Computed values

Boltzmann equation in PET-MAD, on a structure that the potential relaxed and DFT didn't predicts that SiO2 (C2/c, No. 15) (temperature: 600) has a Tr(κL)/3 at 600 K (BTE, ML interatomic potential) of 3.18 W/m-K, a lattice thermal conductivity along the most conductive direction at 600 K from the Boltzmann transport equation with a machine-learned potential of 3.84 W/m-K, a lattice thermal conductivity along the least conductive direction at 600 K (BTE, machine-learned potential) of 2.23 W/m-K, an anisotropy factor κ_lat(max)/κ_lat(min) at T = 600 K from the BTE with MLIP force constants of 1.72, an isotopically pure mean κL at 600 K (MLIP, BTE) of 3.19 W/m-K and a phonon ⟨Γ/ω⟩ at 600 K (MLIP, BTE) of 4.40 %.